DFT results

Within r²SCAN, La3YRu4Pb4Si4 (No. 8) is found to have a density of 8.702 g/cm³, a mean distance to the nearest neighbour of 2.628 Å, a lattice constant a of 9.079 Å, a lattice constant b of 8.755 Å, a lattice constant c of 9.336 Å and a β of the conventional cell of 107.8 °.

Pb_{Sn} in CuSbSnS4 (No. 74) (substituted fraction x = 1/4) was studied in rVV10, where its density of states within about 0.4 eV of the Fermi level equals 0.332 states/eV per atom.

Within r²SCAN, P substituting for Te (site 2 of 2) in La6GeTe3S2 (C2/m) (1 in 9) is found to have a density of states within about 0.4 eV of the Fermi level of 0.448 states/eV per atom.

Within PBEsol, Ag_{Cd} (site 2 of 2) in MgCd2Te3 (No. 9) (substituted fraction x = 1/12) is found to have a substitution energy of 1.39 eV.